gaseous GaMe2(acac), name: (acetylacetonato)dimethylgallium by G0W0@ωB97X-D3(BJ)//ωB97X-D3(BJ) (remark: not checked against measurements) => BE of occupied level 26 (levels counted from the highest, degeneracies grouped) 31.8 eV
gaseous GeF4(py), name: tetrafluoro(pyridine)germanium by G0W0@ωB97X-D3(BJ)//ωB97X-D3(BJ) (remark: not checked against measurements) => BE of occupied level 26 (levels counted from the highest, degeneracies grouped) 36.7 eV